Calculated properties

MACE-MPA-0+D3(BJ) (machine-learned potential) run on monoclinic WSSe (Cm, monoclinic), 2D form, N = 3 layers finished: energy of cleavage = 0.53 J/m^2
PET-OMat-S+D3(BJ) (machine-learned potential) run on CdHgCl4 (C2/m), sheet, 1 layer finished: energy of cleavage = 0.19 J/m^2